Calculated properties

| Compound | Functional | Remark | Ir-C distance in the transition state (breaking bond) [Å] | C-O distance in the transition state (forming bond) [Å] | Magnitude of the transition state's imaginary frequency (rigid slab) [cm-1] | Net Bader charge on the adsorbate in the transition state [e] | Zero-point correction to the forward barrier [eV] |
|---|---|---|---|---|---|---|---|
| reaction IrCp(CO)2* + O* → IrCp(CO)* + CO2* on Ir(100) | rev-vdW-DF2 | the saddle is only one stage's, and another may be higher; DFT didn't follow the whole path | 3.10 | 1.35 | 226 | -0.66 | -0.09 |